| formula | space group | case | theory | result |
|---|---|---|---|---|
| C15 TaV2 | - | (001) in-plane biaxial strain of +3.6% | DFT (r2SCAN) | density of states within about 0.2 eV of the Fermi level 1.117 states/eV per atom; energy relative to the unstrained cell 22.18 meV/atom; mean in-plane stress, positive in tension 7.402 GPa |
| Ba3ZrTi2O9 | P4/mmm | +4.5% shear strain between [110] and [001] | DFT-PBEsol | energy relative to the unstrained cell 8.948 meV/atom; shear stress 4.798 GPa |
| MnFePd3Ni3 | Pmmm | +1.6% uniaxial strain along [010] | DFT-PBEsol | volume 12.6 Å³/atom |
| C3Si5 | P3m1 | - | PET-MAD-S 1.6 (machine-learned potential) | volume 12.3 Å³/atom |